Computed values

Within PBE, a two-dimensional structure of WSSe (remark: doubtful) is found to have an ionisation energy of 5.0 eV.

Within r2SCAN, a sheet of MoTe2 is found to have an ionisation energy of 5.0 eV.